Computed values

C8H26B2N4 [No. 2] by HSE06+D3 -> theoretical smallest direct gap 5.509 eV
dipalladium silicide [No. 194] by AM05 -> density of states within about 0.2 eV of the Fermi level 0.445 states/eV per atom